Calculated properties

r2SCAN run on La-Ni-Al compound LaNi2Al3 (P6/mmm, No. 191) finished: line resistivity at 8 nm linewidth and 300 K (square cross-section, r2SCAN) = 30.5 uOhm cm
r2SCAN run on lutetium copper silicide (LuCu2Si2) (I4/mmm, No. 139) finished: line resistivity at 8 nm linewidth and 300 K (square cross-section, r2SCAN) = 33.6 uOhm cm
r2SCAN run on SrPdAg4 (P-6m2) finished: line resistivity at 8 nm linewidth and 300 K (square cross-section, r2SCAN) = 18.2 uOhm cm
r2SCAN run on Ir-Zn compound IrZn (P-6m2, No. 187) finished: line resistivity at 8 nm linewidth and 300 K (square cross-section, r2SCAN) = 9.1 uOhm cm
r2SCAN run on Li-Mg-Pd-Sn compound LiMgPdSn (F-43m, No. 216) finished: line resistivity at 8 nm linewidth and 300 K (square cross-section, r2SCAN) = 20.6 uOhm cm
r2SCAN run on Lu-In compound LuIn3 (Pm-3m, No. 221) finished: line resistivity at 8 nm linewidth and 300 K (square cross-section, r2SCAN) = 26.9 uOhm cm
r2SCAN run on PbTh2ON (I-4m2) finished: line resistivity at 8 nm linewidth and 300 K (square cross-section, r2SCAN) = 32.6 uOhm cm
r2SCAN run on Ba-Pd-Tl compound BaPd3Tl2 (P6mm, No. 183) finished: line resistivity at 8 nm linewidth and 300 K (square cross-section, r2SCAN) = 12.0 uOhm cm
r2SCAN run on Lu-Rh-Pd compound Lu2RhPd (Fm-3m, No. 225) finished: line resistivity at 8 nm linewidth and 300 K (square cross-section, r2SCAN) = 14.1 uOhm cm
r2SCAN run on ScRh4In3 (Im-3m) finished: line resistivity at 8 nm linewidth and 300 K (square cross-section, r2SCAN) = 49.1 uOhm cm
r2SCAN run on praseodymium palladium silicide (PrPd6Si4) (P-6m2, No. 187) finished: line resistivity at 8 nm linewidth and 300 K (square cross-section, r2SCAN) = 32.0 uOhm cm
r2SCAN run on NiRu2Be2Ge (P-3m1) finished: line resistivity at 8 nm linewidth and 300 K (square cross-section, r2SCAN) = 19.3 uOhm cm